{"compound": "RuCuIr2", "space_group": "Fm-3m", "method": "r2SCAN+SOC", "net magnetic moment μ [μB per atom]": 0.75}
{"compound": "Mn4Zn3GaPb4", "space_group": "Amm2", "method": "DFT-LDA", "remark": "not the ground state", "net magnetic moment μ [μB per atom]": 1.15}
{"compound": "Y3Co2Ga", "space_group": "P4/mmm", "method": "HLE17", "remark": "doubtful", "net magnetic moment μ [μB per atom]": 0.19}
{"compound": "CrAg3Te4", "space_group": "P-43m", "method": "TASK", "net magnetic moment μ [μB per atom]": 0.13}